DFT results

Within rigid-ion Morse (force field), Ba1 Ca5 O6 in C2/m (under biaxial strain of -1.5% in the (001) plane) is found to have a strain energy of 3.283 meV per atom and an average in-plane stress (σxx + σyy)/2 (tensile > 0) of -2.421 GPa.
Within MACE-MPA-0 (machine-learned potential), Sb2 Sc3 Te1 in P6_3/mmc (+2% [1-100] uniaxial strain) is found to have a strain energy of 2.508 meV per atom and a uniaxial stress σ (positive in tension) of 1.554 GPa.
Within PET-OMat-S (machine-learned potential), Sr2AlNbO6 in Fm-3m (-1.5% biaxial strain in the (001) plane) is found to have a strain energy of 5.620 meV per atom and an average in-plane stress (σxx + σyy)/2 (tensile > 0) of -5.005 GPa.
Within PET-OMAD-S+D3(BJ) (machine-learned potential), C14H12N2O4 in P-1 (+1.6% biaxial strain in the (001) plane, other dimensions held) is found to have a strain energy of 0.822 meV per atom and an average in-plane stress (σxx + σyy)/2 (tensile > 0) of 0.874 GPa.